First-principles data

[hybrid DFT (HSE06)] 4H-carborundum, iridium-for-silicon substitution (Ir_Si), 4H polytype, charge -1, spin 1, on the hexagonal site of Si, about Cs symmetry, nucleus: Si with 4 C at 1.85 to 1.90 Å, 3.08 Å from the atom with the most spin, mean of 2 alike (remark: the ground state is unsure; the isotropic part lacks core polarization): Si-29 contact hyperfine constant = -10.6 MHz, ²⁹Si dipolar hyperfine coupling T (A∥ = a_iso + 2T) = -0.48 MHz
[PBEsol on HSE06 geometries] β-Si3N4 (P63/m), vanadium (V, which isn't a vacancy) on Si's site, charge -1, spin 1, about Cs symmetry, nucleus: Si with 4 N at 1.69 to 1.75 Å, 3.16 Å from the atom with the most spin, mean of 2 alike (remark: the isotropic part lacks core polarization): Si-29 contact hyperfine constant = -18.1 MHz, ²⁹Si dipolar hyperfine coupling T (A∥ = a_iso + 2T) = -0.91 MHz
[PBEsol on HSE06 geometries] elemental silicon, nickel interstitial defect adjacent to a substitutional zinc dopant (Ni_i–Zn_Si), charge -1, spin 1/2, about Cs symmetry, nucleus: Si with 4 Si at 2.33 to 2.36 Å, 4.52 Å from the atom with the most spin, mean of 2 alike (remark: the isotropic part lacks core polarization): Si-29 contact hyperfine constant = -24.4 MHz, ²⁹Si dipolar hyperfine coupling T (A∥ = a_iso + 2T) = -3.16 MHz
[hybrid DFT (HSE06)] sinoite (disilicon dinitride oxide), boron-for-silicon substitution adjacent to an aluminum-for-silicon substitution (B_Si–Al_Si), charge 0, spin 1, about C1 symmetry, nucleus: Si with 1 O at 1.62 Å and 3 N at 1.66 to 1.82 Å, 3.23 Å from the atom with the most spin (remark: the isotropic part lacks core polarization): Si-29 contact hyperfine constant = 13.2 MHz, ²⁹Si dipolar hyperfine coupling T (A∥ = a_iso + 2T) = -0.36 MHz
[r2SCAN on HSE06 geometries] quartz (silicon(IV) oxide) (P3221, #154), rhenium-for-silicon substitution (Re_Si), charge 0, spin 1/2, about C2 symmetry, nucleus: Si with 4 O at 1.61 to 1.62 Å, 3.11 Å from the atom with the most spin, mean of 2 alike (remark: the isotropic part lacks core polarization): Si-29 contact hyperfine constant = -22.9 MHz, ²⁹Si dipolar hyperfine coupling T (A∥ = a_iso + 2T) = -1.82 MHz
[hybrid DFT (HSE06)] c-boron nitride, silicon-for-boron substitution adjacent to a carbon-for-boron substitution (Si_B–C_B), charge +1, spin 1/2, about Cs symmetry, nucleus: Si with 4 N at 1.63 to 1.69 Å, part of the defect, 2.84 Å from the atom with the most spin (remark: this charge is never the stable one; the isotropic part lacks core polarization): Si-29 contact hyperfine constant = 6.68 MHz, ²⁹Si dipolar hyperfine coupling T (A∥ = a_iso + 2T) = 0.57 MHz
[hybrid DFT (HSE06)] zinc-blende SiGe, chromium interstitial defect (Cr_i), an ordered alloy, charge +1, spin 5/2, about Td symmetry, nucleus: Si with 4 Ge at 2.39 to 2.47 Å and 1 Cr at 2.51 Å, 2.51 Å from the atom with the most spin, mean of 4 alike (remark: the isotropic part lacks core polarization): Si-29 contact hyperfine constant = 8.86 MHz, ²⁹Si dipolar hyperfine coupling T (A∥ = a_iso + 2T) = 0.42 MHz